Q: What does HISS give for the C_Si defect near the polar-face SiO₂/4H-SiC interface (d = 3.2 Å into 4H-SiC, interface 1: SiO₂/Si-face 4H-SiC(0001)) (remark: one site in one model; one charge is only metastable; the same calculation in HSE06 missed its lab check)?
A: The transition level above valence band of 4H-SiC (+1/0) is -0.03 eV and the transition level above valence band of 4H-SiC (0/-1) is 3.76 eV.